Calculated properties

- Al2PAs in P3m1: PBE+D3(BJ)-ATM m$_{e}$* 0.37 m0
- Pb$_{3}$SO$_{6}$ in Cmcm: DFT (LDA) m$_{e}$* 0.69 m0
- NaLiTa$_{2}$O$_{6}$ in R3: DFT-PBEsol (remark: doubtful) m$_{e}$* 0.84 m0
- In$_{3}$Se$_{2}$S, freestanding sheet: DFT (LDA) m$_{e}$* 0.18 m0
- MgCdZn$_{4}$O$_{6}$ in Cm, -2.4% uniaxial strain along [010], other dimensions held: PBE+D3(BJ) m$_{e}$* 0.16 m0
- RbH$_{8}$InN$_{4}$ in P4/n, +1.5% biaxial strain in the (001) plane: DFT-PBEsol m$_{e}$* 0.41 m0
- LiBi$_{2}$NbO$_{6}$ in Pm, +3% biaxial strain in the (010) plane, other dimensions held: DFT-PBEsol (remark: doubtful) m$_{e}$* 0.86 m0
- In$_{2}$GaAlO$_{6}$ in P$\bar{6}$m2: DFT-PBEsol m$_{e}$* 0.23 m0
- SnGeS$_{4}$ in P$\bar{3}$m1, +2.25% shear strain between [11-20] and [0001]: rev-vdW-DF2 (remark: doubtful) m$_{e}$* 0.38 m0
- MgCd$_{2}$HgS$_{4}$ in Cm, on the lattice of MgCd2HgSe4: DFT-PBEsol m$_{e}$* 0.11 m0
- ZrGe$_{2}$S$_{2}$O$_{4}$ in P1: PBE+U m$_{e}$* 1.00 m0
- Cs$_{4}$InNbBr$_{12}$ in R$\bar{3}$m, +0.8% uniaxial strain along [11-20]: DFT-PBE (remark: doubtful) m$_{e}$* 2.74 m0
- tin(II) selenide, freestanding sheet, -1% biaxial strain in its plane: PW91 m$_{e}$* 0.12 m0
- SnGeS$_{2}$ in Pmn2$_{1}$, +5.4% shear strain between [001] and [100]: rev-vdW-DF2 (remark: doubtful: the k-points may have missed a band edge, or a crossing of bands) m$_{e}$* 0.25 m0
- Li$_{2}$FCl in P4/mmm: DFT-PBEsol m$_{e}$* 0.53 m0
- lithium niobite (LiNbO$_{2}$): DFT-PBEsol (remark: doubtful) m$_{e}$* 1.69 m0
- barium indium tantalate in P4/mmm, -1.5% biaxial strain in the (110) plane, other dimensions held: DFT-PBEsol (remark: doubtful) m$_{e}$* 0.44 m0
- zinc-blende aluminum nitride, at 3 GPa: MS2 m$_{e}$* 0.37 m0
- Ag$_{2}$TaNbO$_{6}$ in R3, +1.5% biaxial strain in the (0001) plane: DFT-PBE (remark: doubtful) m$_{e}$* 0.80 m0
- 8H-silicon carbide, -1.5% uniaxial strain along [0001]: DFT-PBEsol m$_{e}$* 0.38 m0; vs experimental value: unstrained SiC (phase not stated): electron mass 0.6 m_e (mean value)
- cotunnite-type CaH2 in Pnma, -0.8% biaxial strain in the (010) plane: DFT-PBE (remark: doubtful: the result may have an error that comes from the set-up or the analysis) m$_{e}$* 0.75 m0
- Cd$_{5}$MgS$_{5}$Se in P3m1: DFT-PBEsol m$_{e}$* 0.13 m0
- SrBaHf2O6 in Cmmm, orthorhombic, constrained to the SrBaTi2O6 lattice: DFT-PBE m$_{e}$* 0.44 m0
- Sn$_{3}$SiC$_{4}$ in P$\bar{4}$3m, -0.5% biaxial strain in the (001) plane: RPBE m$_{e}$* 0.44 m0